Computed values

| Crystal | Symmetry | Method | Effective electron mass in the a direction [m0] | Electron effective mass along [010] [m0] | Conduction-band effective mass along c [m0] |
|---|---|---|---|---|---|
| AuInZrS3 | Cmcm | r²SCAN | 0.18 | 0.38 | 0.52 |